## CsRbTe [No. 216]
r2SCAN+rVV10 results
net magnetization: 0.00 Bohr magnetons per atom

## Be2Ge2AsP3 [Pc]
r2SCAN results
net magnetization: 0.00 Bohr magnetons per atom

## Ni2Pt3Ta4 [No. 44]
r2SCAN results
net magnetization: 0.00 Bohr magnetons per atom

## Ir3Sc4Tl2 [No. 65]
r2SCAN results
net magnetization: 0.00 Bohr magnetons per atom

## cubic double perovskite Ba2MgO6W
HSE06 results
net magnetization: 0.00 Bohr magnetons per atom

## MgSb3Sc3Te [No. 123]
r2SCAN results
net magnetization: 0.00 Bohr magnetons per atom

## Na2HgTe [Fm-3m]
r2SCAN+rVV10 results
net magnetization: 0.00 Bohr magnetons per atom

## Y3AgF10 [Fm-3m]
r2SCAN results
net magnetization: 0.00 Bohr magnetons per atom

## Mg4CdTe5 [Cm]
HSE06+D3 results
net magnetization: 0.00 Bohr magnetons per atom

## Ba12BeMn23P24 [No. 23]
r2SCANh results
remark: the magnetic order is undecided
net magnetization: 0.08 Bohr magnetons per atom

## Ga2HoPd [No. 63]
r2SCAN results
remark: 4f moments left out
net magnetization: 0.00 Bohr magnetons per atom

## BCRe2 [No. 164]
PBEsol results
net magnetization: 0.00 Bohr magnetons per atom

## N6SrZr4 [No. 10]
r2SCAN results
net magnetization: 0.00 Bohr magnetons per atom

## Ta2WMo2O14 [P1]
r2SCAN+rVV10 results
net magnetization: 0.00 Bohr magnetons per atom

## AlGe2IrNi [No. 99]
r2SCAN results
remark: the magnetic order is undecided
net magnetization: 0.00 Bohr magnetons per atom

## Zr4Co2N [Fd-3m]
r2SCAN results
net magnetization: 0.00 Bohr magnetons per atom

## F4S3Zn5 [No. 18]
r2SCAN+rVV10 results
net magnetization: 0.00 Bohr magnetons per atom

## B3BeZr2 [No. 148]
r2SCAN results
net magnetization: 0.00 Bohr magnetons per atom

## F4InTl [No. 57]
r2SCAN results
net magnetization: 0.00 Bohr magnetons per atom

## Al2TaMo2N6 [Cmcm]
r2SCAN results
net magnetization: 0.00 Bohr magnetons per atom

## Sr3Mg8Rh4 [Fm-3m]
r2SCAN results
net magnetization: 0.00 Bohr magnetons per atom

## F32GeMg3Zn12 [No. 65]
r2SCAN+rVV10 results
net magnetization: 0.00 Bohr magnetons per atom

## LuRu4Sc2W [No. 123]
r2SCAN results
net magnetization: 0.00 Bohr magnetons per atom

## Cr10FeMnN12 [No. 99]
r2SCAN results
net magnetization: 0.00 Bohr magnetons per atom